formula, case, method, remark, segregation energy ΔE_seg referenced to a like site 5.4 Å beneath the surface (negative values favour this site) [eV]
Ta in place of one Si atom 0.4 Å below the Sc-terminated ScSi(010) surface, axes c < a < b, rev-vdW-DF2, "this method missed its lab check on pure metals; reference state: run without spin, though it may be magnetic", -0.25